First-principles data

Within PBE0-D3(BJ)/SMD//B3LYP-D4, Zr–O bond cleavage in Zr(OH)3-OZr(OH)3 (a cluster model of ZrO2) by H3PO4 in aqueous solution (no extra explicit waters, [etchant] = 1 mol/L, route where the incoming group first coordinates the metal) (remark: this method missed its lab check; includes the metal's uptake of water; the metal may hold too few waters; forms with a further bridge, which can be much lower, were left out) is found to have a Gibbs energy of the reactant complex relative to the separated reactants (25 °C) of -30.9 kJ/mol, a Gibbs energy of the first intermediate relative to the separated reactants (with the bond whole and a new group other than water on the metal, 25 °C) of -31.5 kJ/mol, a Gibbs energy of the second intermediate relative to the separated reactants (with the bond whole and a new group other than water on the metal, 25 °C) of -73.2 kJ/mol, a Gibbs energy of the third transition state relative to the separated reactants (H transfer, 25 °C) of -49.9 kJ/mol, a Gibbs energy of the third intermediate relative to the separated reactants (with the bond whole and a new group other than water on the metal, 25 °C) of -46.0 kJ/mol and a Gibbs energy of the fourth transition state relative to the separated reactants (Zr-O forms, 25 °C) of -41.5 kJ/mol.
the rupture of the Si–N linkage upon OH⁻ attack on Si(OH)3–NHSiF3 (a molecular model of silicon nitride) in aqueous media (associative attack at 1 molar etchant, with 3 more water molecules included explicitly) was studied in ωB97M-V/C-PCM//B3LYP-D4 (remark: this method missed its lab check), where its Gibbs energy of the reactant complex relative to the separated reactants (25 °C) equals -26.9 kJ/mol, its Gibbs energy of the first transition state relative to the separated reactants (Si-O forms and H transfer, 25 °C) equals 28.6 kJ/mol, its Gibbs energy of the intermediate relative to the separated reactants (adduct, 25 °C) equals -3.7 kJ/mol and its Gibbs energy of the product complex relative to the separated reactants (25 °C) equals -43.3 kJ/mol.